formula	space group	functional	remark	excess enthalpy over a mechanical mixture of P6̄m2 ZrRhGa and P6̄m2 ZrRhIn [meV atom⁻¹]
Zr2Rh2InGa	Amm2	AM05	doubtful: it includes the strain energy of another functional's geometry	22.39